Computed values

According to r²SCAN+rVV10, the etch step *PH2 + *PH → *P + PH3(g) (PH3 forming from PH2 and a neighbouring PH; once the site has reacted with 3 HF) on (110)-oriented InP with a clean surface (cell area 1.47 nm²) (remark: not checked against measurements; a higher saddle may lie on the way; the initial surface may have a lower form; the reference surface relaxed to a lower form; the saddle covers only a later part of the step; the saddle covers only part of the step) has an activation energy of the reverse reaction, measured from the adsorbed products of 0.40 eV. According to RPBE//r²SCAN+rVV10, the reaction C (second layer) + Si (top layer) → C (top layer) + Si (second layer) (direct exchange between the top two layers; the two bonded atoms swap places directly, with no adatom or vacancy to help) on Cl-terminated Si(001)-(2×1) under +1.5% in-plane strain (surface supercell of 2.44 nm²) (remark: not checked against measurements) has an E$_{rev}$‡, largest minimum-to-saddle rise of 1.75 eV.